First-principles data

r2SCAN+D4 gives Hf2C (space group R-3m, No. 166) a theoretical density of 12.56 g/cc, an energy above the convex hull of competing phases of 41 meV per atom and a total density of states (TDOS) at E_F of 0.65 per eV per atom. DFT-r2SCAN predicts that Li2Cu2SiTe3Se (space group Cm, No. 8) has a magnetic moment of 0.00 μ_B/atom. DFT-HSE06 predicts that MgWO4 (space group P-43m, No. 215) has a ΔE_f of -2.33 eV atom⁻¹. Experimentally, MgWO4 (P2/c) has a formation enthalpy of -345.2 kcal/mol (298 K). DFT-r2SCAN gives a (010) slab of Zn2Be3Te5 (space group Cmc21, No. 36) a surface energy γ of 0.32 J m⁻².